Simulation summary

Within r²SCAN, one impact of a neutral 25 eV Ar atom on CH3-saturated Si(111), one CH3 per top Si (normal impact, aimed 0.1 Å from the top Si atom, perpendicular distances of the path 0.96 Å to H 2.3 Å above the top and 0.99 Å to H 2.3 Å above the top, slab temperature 0 K, at the largest force on the projectile) (remark: not checked against measurements; one trajectory, not a mean) is found to have a potential energy U, with U = 0 for the slab at rest and the projectile infinitely far away of 8.32 eV.
One impact of a neutral 25 eV H atom on WS2 in the monolayer limit (incident along the normal, aimed at a point 0.1 Å from the highest W atom, on a line that passes 1.77 Å from S at the top and 1.80 Å from S at the top, slab at 0 K, at the moment of the greatest force on the projectile) was studied in r²SCAN (remark: not checked against measurements; one trajectory, not a mean), where its potential energy U, with U = 0 for the slab at rest and the projectile infinitely far away equals 24.43 eV.
Within r²SCAN, one impact of a neutral 25 eV O atom on reconstructed clean β-Si3N4(0001) (0 K slab, normal-incidence trajectory whose line lies 1.78 Å from N 0.8 Å under the top and 0.46 Å from Si 1.9 Å under the top, taken at the projectile's force maximum) (remark: not checked against measurements; one trajectory, not a mean) is found to have a potential energy U, with U = 0 for the slab at rest and the projectile infinitely far away of 16.22 eV.
Within PBEsol on r2SCAN geometries, one impact of a neutral 8 eV He atom on bare W(100) (incident along the normal, on a line that passes 1.87 Å from W at the top and 0.60 Å from W 1.5 Å below the top, slab at 0 K, at the moment of the greatest force on the projectile) (remark: not checked against measurements; one trajectory, not a mean) is found to have a potential energy U, with U = 0 for the slab at rest and the projectile infinitely far away of 6.27 eV.
Within PBEsol on r2SCAN geometries, one impact of a neutral 15 eV Ar atom on bare Cu(111) plus 9.1 Cl/nm² (normal incidence aimed 0.84 Å from Cl and 0.17 Å from Cu, these being 1.6 Å above and 0.4 Å below the top respectively, slab at 0 K, at F_max on the projectile) (remark: not checked against measurements; one trajectory, not a mean) is found to have a potential energy U, with U = 0 for the slab at rest and the projectile infinitely far away of 5.80 eV.
One impact of a neutral 35 eV Ar atom on bare amorphous InGaZnO4 (incident along the normal, on a line that passes 0.86 Å from O 2.0 Å below the top and 1.02 Å from Zn 2.0 Å below the top, slab at 0 K, at the moment of the greatest force on the projectile) was studied in r²SCAN (remark: not checked against measurements; one trajectory, not a mean; a learned potential made the glass), where its potential energy U, with U = 0 for the slab at rest and the projectile infinitely far away equals 19.07 eV.
One impact of a neutral 35 eV Ar atom on WSe2 in the monolayer limit (0 K slab, normal-incidence trajectory whose line lies 0.51 Å from Se at the top and 1.48 Å from W 1.7 Å under the top, taken at the projectile's force maximum) was studied in r²SCAN (remark: not checked against measurements; one trajectory, not a mean), where its potential energy U, with U = 0 for the slab at rest and the projectile infinitely far away equals 21.42 eV.
Within PBEsol on r2SCAN geometries, one impact of a neutral 25 eV Br atom on clean (-111) surface of monoclinic HfO2 (0 K slab, normal-incidence trajectory whose line lies 0.80 Å from O 1.2 Å under the top and 1.59 Å from Hf 1.2 Å under the top, taken at the projectile's force maximum) (remark: not checked against measurements; one trajectory, not a mean) is found to have a potential energy U, with U = 0 for the slab at rest and the projectile infinitely far away of 9.91 eV.